DFT results

According to PBEsol, Ba2NiP2 in I4/mmm (under 1 GPa pressure) (remark: doubtful: the average over energy may be far from the value at the Fermi level itself, and can even change the other way) has a N(E) within ~0.2 eV of EF of 0.894 states/eV per atom. At the OFR2 level, Mn3Co5Ni2 in P3m1 (remark: doubtful) shows a N(E) within ~0.2 eV of EF of 1.219 states/eV per atom, a degree of spin polarisation around EF of -10.39 % and a highest spin moment of any atom of 1.693 μB.